Simulation summary

crystal, symmetry, system, theory, substitutional energy [eV]
Zr4Nb2C3N3, C2/m, "Bi substituting for Zr, 1 in 12", PBEsol, 7.39